Calculated properties

Within binary-encounter-Bethe (BEB) theory on Hartree-Fock orbitals with an ωB97M-V threshold, gaseous ZnMeEt (name: ethyl(methyl)zinc) (remark: this method missed its lab check) is found to have a maximum total electron-impact ionization cross section of 11.7 Å².
gaseous SeCl(NEtMe) (name: chloro(ethylmethylamido)selenium) was studied in binary-encounter-Bethe (BEB) theory on Hartree-Fock orbitals with an ωB97M-V threshold (remark: this method missed its lab check), where its maximum total electron-impact ionization cross section equals 17.1 Å².
gaseous GeH2Me (name: dihydrido(methyl)germanium) was studied in binary-encounter-Bethe (BEB) theory on Hartree-Fock orbitals with an ωB97M-V threshold (remark: this method missed its lab check), where its maximum total electron-impact ionization cross section equals 7.53 Å².
gaseous Fe(CO)4(PF3) (name: tetracarbonyl(trifluorophosphine)iron) was studied in binary-encounter-Bethe (BEB) theory on G0W0 levels//ωB97X-D3(BJ) (remark: not checked against measurements), where its maximum total electron-impact ionization cross section equals 21.1 Å² and its electron kinetic energy at the ionisation cross-section peak (E_peak) equals 104 eV.
gaseous Pt(CO)3(PMe3) (name: tricarbonyl(trimethylphosphine)platinum) was studied in binary-encounter-Bethe (BEB) theory on G0W0 levels//ωB97X-D3(BJ) (remark: not checked against measurements), where its maximum total electron-impact ionization cross section equals 29.4 Å² and its electron kinetic energy at the ionisation cross-section peak (E_peak) equals 77 eV.
Within binary-encounter-Bethe (BEB) theory on G0W0 levels//ωB97X-D3(BJ), gaseous ZnMe(CH2SiMe3) (name: methyl(trimethylsilylmethyl)zinc) (remark: this method missed its lab check) is found to have a maximum total electron-impact ionization cross section of 22.5 Å².
gaseous La(NH2)(NMe2)2 (name: amidobis(dimethylamido)lanthanum) was studied in binary-encounter-Bethe (BEB) theory on G0W0 levels//ωB97X-D3(BJ) (remark: not checked against measurements), where its maximum total electron-impact ionization cross section equals 27.8 Å² and its electron kinetic energy at the ionisation cross-section peak (E_peak) equals 70 eV.
gaseous ZrF3(NMe2) (name: (dimethylamido)trifluorozirconium) was studied in binary-encounter-Bethe (BEB) theory on G0W0 levels//ωB97X-D3(BJ) (remark: not checked against measurements), where its maximum total electron-impact ionization cross section equals 15.4 Å² and its electron kinetic energy at the ionisation cross-section peak (E_peak) equals 92 eV.